Task: estimate the r2SCAN result for the interface between a-La0.8Y0.2O1.09N0.27 and MoSe2 monolayer (remark: a learned potential made the glass; this method failed its lab check).
Answer: insulator density 5.688 g/cm³ and insulator's optical permittivity 4.686

Task: estimate the r²SCAN+rVV10 result for BiOI monolayer supported on TiN(100).
Answer: unrelaxed work of separation 0.533 J/m², spacing 3.215 Å, work function of the contact 2.836 eV and change of vacuum level on adding the sheet 1.135 eV